First-principles data

At the DD-RSH-CAM level, the V(Te) defect in BaYCuTe2Se in Cmcm (remark: further charges may be stable) shows a transition level ε(2+/+) measured from the VBM of 0.98 eV, a transition level ε(2+/+) measured down from the CBM of 0.52 eV, a transition level ε(+/0) measured from the VBM of 1.19 eV and a transition level ε(+/0) measured down from the CBM of 0.31 eV.